3C-SiC in F-43m, B on C's site next to B on Si's site, 3C polytype, charge 0, C3v symmetry / HSE06 at r2SCAN's lattice / d_avg(B–C) for the defect B nearest to C (3 C neighbors): 1.638 angstrom / d_avg(B–Si) for the defect B nearest to Si (3 Si neighbors): 1.925 angstrom